Formula	Space group	Case	Method	Remark	Result
Ba4Zr3TeO12	Im-3m	-	r2SCAN	-	V/N 15.2 Å³/atom
Mg3Al2Ge3P8	P-4	-	r2SCAN	-	calculated energy gap 1.62 eV
inverse spinel MgFe2O4(110) surface	Imma	-	r2SCAN	may be polar	surface formation energy 1.45 J/m^2
Hf4TaC4N	C2/m	-	r2SCAN	-	ρ 13.24 g/cm³; decomposition energy ΔE_d (compound minus competing phases) 0 meV/atom; cohesive energy of the solid 8.09 eV atom⁻¹; density of states at the Fermi level 0.21 per eV per atom
In2S3	I41/amd	(001) surface	r2SCAN+rVV10	-	ionization potential 6.15 eV
chromium molybdenum oxide Cr3MoO6	R3	-	r2SCAN+U	-	V/N 10.3 Å³/atom
Na5TlC12(BH4)2	P21/m	-	r2SCAN+rVV10	-	bulk elastic modulus 60 GPa
titanium tungsten carbide TiW4C5	P6_3/mmc	(10-12) face	r2SCAN	-	surface formation energy 3.56 J/m^2
vanadium phosphide VP2	I4/mcm	-	r2SCAN	-	net magnetic moment μ 0.00 μ_B/atom
Hf2W3Re	R-3m	(11-23) surface	r2SCAN	-	E_vac − E_F 4.10 eV
cobalt rhenium nitride CoReN2	Pmm2	-	r2SCAN	-	formation enthalpy -0.03 eV atom⁻¹
chromium gallium boride CrGaB	Cmcm	-	r2SCAN	the magnetic order is undecided	net magnetic moment μ 0.00 μ_B/atom
platinum germanide Pt2Ge	I4/mmm	(101) face	RPBE	-	RPBE adsorption energy of H -0.09 eV; RPBE adsorption energy of CO -1.14 eV; relative adsorption energy E_ad(H) − E_ad(CO) at the RPBE level 1.05 eV
BaSiBO4F	Cc	-	r2SCAN	-	net magnetic moment μ 0.00 μ_B/atom
Ni3Sn-type LaAl3	-	-	r2SCAN	-	V/N 22.4 Å³/atom
LaAcCoAlO6	R3	(01-15) surface, no spin	r2SCAN	may be polar	surface formation energy 1.73 J/m^2